DFT results

At the PBEsol level, a single adatom of Sb on a one-layer-thick WS$_{2}$ sheet (unreacted with the surface) (remark: the same calculation in r2SCAN+rVV10 missed its lab check) shows an atomic binding energy to the surface, referenced to the atom in vacuum (positive if bound) of 0.20 eV.